[RPBE//r2SCAN+rVV10] fluorinated monoclinic HfO2(-111), with 18.3 F per nm², ligand transfer F* + Htfac → tfac* + HF (tfac = trifluoroacetylacetonate), which hands tfac to a top Hf atom (originally bonded to 5 F and 3 O), 1.31 nm² cell (remark: r2SCAN+rVV10 missed its lab check on barriers; includes a rearrangement after desorption; the barrier may be largely the molecule's release from another site; the starting site has a lower form; the surface is metastable, as it has a lower form): effective barrier including desorption, defined as the largest rise from any state to a later state = 2.39 eV
[rev-vdW-DF2] inward diffusion of F at the Si-terminated IrSi(011) surface, axes b < a < c, the most weakly bound atom of an adsorbed layer of 5.1 F atoms/nm² (4 per cell), with the others left on the surface, from its most stable site on the surface to that up to 2.15 Å deep (remark: not checked against measurements; a lower route may have been missed): overall energy barrier without zero-point correction = 5.44 eV, zero-point energy correction to the barrier = -0.02 eV, attempt frequency at 300 °C = 1.3e+12 s⁻¹
[r2SCAN+rVV10] H:Si(100)-2×1 with both atoms of every dimer singly terminated, reaction Si-H* + Al(OiPr)3 → Si-Al(OiPr)2* + iPrOH (ligand exchange on a hydrogen-ended surface), periodic cell with a 1.18 nm² cross section (remark: not checked against measurements): overall barrier for reaction and desorption, taken as the largest uphill energy difference from any earlier to any later state = 1.37 eV
[r2SCAN+rVV10] amorphous HfF4 model, ligand transfer F* + TiCl4 → Cl* + TiFCl3, which hands Cl to a top Hf atom (originally bonded to 6 F), lateral cell area of 1.39 nm² (remark: this method missed its lab check on barriers; a higher saddle may lie on the way; a lower path may exist; a more strongly bound state lies off this path; one site of one small amorphous model): effective barrier including desorption, defined as the largest rise from any state to a later state = 0.89 eV
[rev-vdW-DF2] nitrogen diffusion from below toward the Ru(10-10) surface, initial state: most stable site 2.15–4.3 Å deep, final state: most stable subsurface site down to 2.15 Å, moving atom: the most weakly adsorbed of 7 N per cell (10.1 nm⁻²), others remain adsorbed (remark: not checked against measurements; the saddle leads to a state with another adatom moved): overall energy barrier without zero-point correction = 1.08 eV, zero-point energy correction to the barrier = 0.01 eV, attempt frequency at 300 °C = 5.5e+12 s⁻¹
[HSE06-D3(BJ)//r2SCAN+rVV10] α-cristobalite SiO2(101) with 4.9 single silanols per nm², reaction O-GaEt2* + OH → O-GaEt(CH2CH2)* + H2O (hydrogen abstraction by a radical; following O-H* + GaEt3 → O-GaEt2* + C2H6; the grafted Ga is bonded to one O and one OH of the surface), 1.63 nm² cell (remark: not checked against measurements; no saddle was found): overall barrier for reaction and desorption, taken as the largest uphill energy difference from any earlier to any later state = 0.55 eV
[rev-vdW-DF2] outward C diffusion at the (111) surface of ferromagnetic Ni, 2.1 C nm⁻², initial state: lowest-energy site 2.15–4.3 Å deep, final state: lowest-energy site ≤ 2.15 Å deep (remark: this method missed its lab check): overall energy barrier without zero-point correction = 1.92 eV, zero-point energy correction to the barrier = -0.02 eV, attempt frequency at 300 °C = 8.1e+12 s⁻¹
[RPBE//r2SCAN+rVV10] α-Al2O3(0001) slab with a fluorinated surface holding 10.2 F per nm², ligand transfer F* + HI → I* + HF, which hands I to a top Al atom (originally bonded to 2 O and 2 F), lateral cell area of 1.37 nm² (remark: r2SCAN+rVV10 missed its lab check on barriers; a lower path may exist; a more strongly bound state lies off this path; the starting site has a lower form): effective barrier including desorption, defined as the largest rise from any state to a later state = 0.71 eV
[rev-vdW-DF2//r2SCAN+rVV10] hydroxylated beta-Ga2O3 (010) surface with 5.8 terminal and 5.8 bridging OH groups per square nanometre, reaction O-H* + Zr(NMe2)4 → O-Zr(NMe2)3* + HNMe2 (first ligand exchange), 1.37 nm² slab cell (remark: r2SCAN+rVV10 missed its lab check on barriers; a barrierless path may exist; a surface atom is also pulled from its site; other bonds change too; the path ends above the lowest product, and the step's own rise may be far lower): energetic span of the reaction path, desorption included (largest rise from any state to a later one) = 0.84 eV
[RPBE//r2SCAN+rVV10] Ge(111), with one H on each top Ge atom, etch step (*Ge)Ge(OH)3 + H(g) → *Ge• + GeH(OH)3(g) (H• breaking the last Ge-Ge back bond), 1.25 nm² cell (remark: r2SCAN+rVV10 missed its lab check on barriers; no saddle was found; semilocal DFT tends to lower or remove radicals' barriers): effective barrier including desorption, defined as the largest rise from any state to a later state = 0.00 eV
[RPBE//r2SCAN+rVV10] hydroxylated monoclinic ZrO2(-111), with 4.5 bridging OH per nm², reaction (O)2Zr(NEtMe)2* + H2O → (O)2Zr(NEtMe)(OH)* + HNEtMe (co-reactant's ligand exchange; following O-H* + Zr(NEtMe)4 → O-Zr(NEtMe)3* + HNEtMe and then O-H* + O-Zr(NEtMe)3* → (O)2Zr(NEtMe)2* + HNEtMe; the grafted Zr is bonded to four O of the surface), 1.33 nm² cell (remark: r2SCAN+rVV10 missed its lab check on barriers; the path ends above the lowest product, and the step's own rise may be far lower; the reference surface relaxed to a lower form): energetic span of the reaction path, desorption included (largest rise from any state to a later one) = 1.09 eV
[BEEF-vdW on rescaled rev-vdW-DF2 geometries] inward diffusion of H at the Si/Ti-terminated TiSi(210) surface, axes b < c < a, 1.0 H atoms/nm², from its most stable site up to 2.15 Å deep to that 2.15 to 4.3 Å deep (remark: not checked against measurements): overall energy barrier without zero-point correction = 0.88 eV
[rev-vdW-DF2] outward diffusion of C at the Al-terminated γ-TiAl(110) surface, indices of the four-atom cell, 1.5 C atoms/nm², from its most stable site up to 2.15 Å deep to that on the surface (remark: not checked against measurements): overall energy barrier without zero-point correction = 2.22 eV, zero-point energy correction to the barrier = -0.04 eV, attempt frequency at 300 °C = 1e+13 s⁻¹
[HSE06-D3(BJ)//r2SCAN+rVV10] GaF3(01-12) at its fivefold site, ligand transfer F* + B(CH3)3 → CH3* + BF(CH3)2, which hands CH3 to a top Ga atom (originally bonded to 5 F), 2.01 nm² cell (remark: r2SCAN+rVV10 missed its lab check on barriers; a lower path may exist; a more strongly bound state lies off this path): effective barrier including desorption, defined as the largest rise from any state to a later state = 0.98 eV
[ωB97M-V//r2SCAN+rVV10] α-AlF3(11-20), ligand transfer F* + Si(CH3)4 → CH3* + SiF(CH3)3, which hands CH3 to a top Al atom (originally bonded to 5 F), 1.39 nm² cell (remark: r2SCAN+rVV10 missed its lab check on barriers; a more strongly bound state lies off this path): effective barrier including desorption, defined as the largest rise from any state to a later state = 1.07 eV
[BEEF-vdW on rescaled rev-vdW-DF2 geometries] near-surface diffusion of O deeper into Ni/Si-terminated NiSi(010), axis order b < a < c, weakest-bound atom of the adsorbed O layer, 10.4 nm⁻² or 6 per cell, with the others on the surface, most stable site (depth ≤ 2.15 Å) to most stable site (depth 2.15–4.3 Å) (remark: not checked against measurements; a whole plane shifted sideways, so it may depend on the slab's size; metastable, as a structure with another adatom moved lies lower): overall energy barrier without zero-point correction = 2.12 eV
[BEEF-vdW on rescaled rev-vdW-DF2 geometries] outward diffusion of C at the Mo(100) surface, 1.3 C atoms/nm², from its most stable site 2.15 to 4.3 Å deep to that up to 2.15 Å deep (remark: the same calculation in rev-vdW-DF2 missed its lab check): overall energy barrier without zero-point correction = 1.42 eV
[RPBE on rescaled rev-vdW-DF2 geometries] migration of the F atom deeper into ScSi at its Sc-terminated (010) surface, axis convention c < a < b, Γ_F = 5.2 nm⁻² (3 atoms per cell), only the most weakly bound adatom moves, most stable surface site → most stable site 0–2.15 Å deep (remark: not checked against measurements; a lower route may have been missed; the saddle leads to a state with another adatom moved): overall energy barrier without zero-point correction = 3.21 eV
[BEEF-vdW on rescaled rev-vdW-DF2 geometries] near-surface diffusion of O deeper into Si/Ti-terminated Ti5Si3(0001), most weakly bound atom of a 10.4 atoms/nm² O adlayer (5 per cell), the rest remaining adsorbed, from its most stable subsurface site within 2.15 Å of the surface to its most stable site at a depth of 2.15–4.3 Å (remark: not checked against measurements): overall energy barrier without zero-point correction = 2.25 eV
[rev-vdW-DF2//r2SCAN+rVV10] adsorbate-free GaSb(110), etch step *SbH2 + *SbH → *Sb + SbH3(g) (SbH3 forming from SbH2 and a neighbouring SbH; once the site has reacted with 3 HBr), periodic slab with a lateral area of 1.58 nm² (remark: not checked against measurements; a better way to the gas may need less; a higher saddle may lie on the way; includes a rearrangement after desorption; other bonds change too; the initial surface may have a lower form; the path doesn't form the gaseous product): overall reaction barrier, taken as the greatest climb from any state to a later one on the energy profile including desorption = 1.41 eV
[ωB97M-V//r2SCAN+rVV10] AlN(10-10), with one NH2 on each top Al and one H on each top N, reaction N-H* + AlCl3 → N-AlCl2* + HCl (first ligand exchange), 0.93 nm² cell (remark: r2SCAN+rVV10 missed its lab check on barriers; the path ends above the lowest product, and the step's own rise may be far lower): energetic span of the reaction path, desorption included (largest rise from any state to a later one) = 1.44 eV
[HSE06-D3(BJ)//r2SCAN+rVV10] LiF(100), ligand transfer F* + PCl3 → Cl* + PFCl2, which hands Cl to a top Li atom (originally bonded to 5 F), lateral cell area of 1.18 nm² (remark: r2SCAN+rVV10 missed its lab check on barriers; the product has a lower form; the products lie above the transition state; the saddle covers only part of the step): effective barrier including desorption, defined as the largest rise from any state to a later state = 2.19 eV
[r2SCAN+rVV10 on rescaled rev-vdW-DF2 geometries] oxygen diffusion from below toward the Cu(111) surface, least strongly bound atom of the O adlayer (5.9 nm⁻², 3 per cell), from its lowest-energy site within 2.15 Å below the surface to its lowest-energy adsorption site, other adatoms remaining on the surface (remark: not checked against measurements; a host atom moved far off its site; the saddle leads to a state with another adatom moved): overall energy barrier without zero-point correction = 0.25 eV
[RPBE//r2SCAN+rVV10] fluorinated bixbyite In2O3(111), with 3.4 F per nm², ligand transfer F* + AlCl(CH3)2 → Cl* + AlF(CH3)2, which hands Cl to a top In atom (originally bonded to 3 O and 3 F), 1.78 nm² cell (remark: r2SCAN+rVV10 missed its lab check on barriers; a higher saddle may lie on the way; a lower path may exist; a more strongly bound state lies off this path; the reagent may bind far more strongly at the surface's O; the saddle may be that of another motion): effective barrier including desorption, defined as the largest rise from any state to a later state = 1.29 eV